Calculated properties

Formula & Space group & Functional & Result \\
\hline
hexagonal NbS (niobium monosulfide) & P-6m2, #187 & r2SCAN & resistivity times mean free path along worst axis 9.71 ×10⁻¹⁶ Ω m² \\
tetragonal ZnRhYSi2 & I-4m2, #119 & r2SCAN & resistivity times mean free path along worst axis 19.5 ×10⁻¹⁶ Ω m² \\
trigonal Zn3Co8Hf & P3m1, #156 & r2SCAN & resistivity times mean free path along worst axis 12.8 ×10⁻¹⁶ Ω m²; spin polarisation of current 37 % \\
Ca3Ag3Al8 & Immm & r2SCAN & resistivity times mean free path along worst axis 24.4 ×10⁻¹⁶ Ω m² \\
Sr2Cu4SnGe3 & P-4m2 & r2SCAN & resistivity times mean free path along worst axis 18.6 ×10⁻¹⁶ Ω m² \\
CoSi & P21/c & r2SCAN & resistivity times mean free path along worst axis 141 ×10⁻¹⁶ Ω m² \\
hexagonal NiYSb & P63/mmc, #194 & r2SCAN & resistivity times mean free path along worst axis 30.3 ×10⁻¹⁶ Ω m² \\
rhombohedral Pt2Nb3Ti3 & R32, #155 & r2SCAN & resistivity times mean free path along worst axis 16.3 ×10⁻¹⁶ Ω m² \\
monoclinic IrLa3C4 & C2/m, #12 & r2SCAN & resistivity times mean free path along worst axis 69.7 ×10⁻¹⁶ Ω m² \\
rhombohedral GaZn6 & R-3, #148 & r2SCAN & resistivity times mean free path along worst axis 12.8 ×10⁻¹⁶ Ω m² \\
FeNi2ZnN & P4/mmm & r2SCAN & resistivity times mean free path along worst axis 22.5 ×10⁻¹⁶ Ω m² \\
Sc2CoB6 & Pbam & r2SCAN & resistivity times mean free path along worst axis 39.1 ×10⁻¹⁶ Ω m²; spin polarisation of current 46 % \\